Calculated properties

According to r2SCAN+rVV10, Sc-doped m-Hf₀.₅Zr₀.₅O₂ (P21/c), 6.25 cat% Sc, with 1.56% compensating O vacancies (-1% biaxial strain relative to the polar phase's (001) plane, lowest-energy orientation for this phase, one Hf₁₅Zr₁₅Sc₂O₆₃ SQS cell) has an effective number of nearest neighbors of Sc of 6.2, an average bond length of Sc of 2.118 Å, an effective number of nearest neighbors of Hf of 6.6, an average bond length of Hf of 2.114 Å, an effective number of nearest neighbors of Zr of 6.6 and an average bond length of Zr of 2.127 Å.